First-principles data

Formula	System	Method	Remark	Net Pt growth per cycle (100 °C) [atoms/nm²]	Net Si growth per cycle (100 °C) [atoms/nm²]	Net Pt growth per cycle (200 °C) [atoms/nm²]	Net Si growth per cycle (200 °C) [atoms/nm²]	Net Pt growth per cycle (300 °C) [atoms/nm²]	Net Si growth per cycle (300 °C) [atoms/nm²]
thermal ALD of PtSi on Si-terminated PtSi(011) (axes b < a < c) from Pt(MeCp)(CH3)3, then SiH4, then H2	doses: 10 Pa for 2 s then 100 Pa for 10 s then 100 Pa for 10 s, with 5 s purges	a mean-field microkinetic model on RPBE//rev-vdW-DF2 (worse than guessing on published processes)	this model missed its lab check; growth from the precursor alone may be false; the model has no sink for the precursor's carbon, so any that stays limits growth; saturation is unsure, as dense layers rebuild the surface; no growth of PtSi; that may be false, as this functional puts deposition too far uphill	0.00	0.00	0.00	0.00	0.00	0.00